Formula; Case; Functional; Remark; Result
Mo(110) with 0.9 Cl per nm² on its terrace; etch step *MoCl2 + *Cl → MoCl3(g) (the Mo is an adatom, and takes Cl from the terrace), 1.12 nm² cell; rev-vdW-DF2//r2SCAN+rVV10; "not checked against measurements; other bonds change too"; reaction energy with the adsorbed products as the final state 0.62 eV
the reaction Ir(C2H4)* → Ir* + C2H4* on Ir(111); -; rev-vdW-DF2; this method puts whole depositions too far uphill; ΔE_rxn (species adsorbed separately) 0.68 eV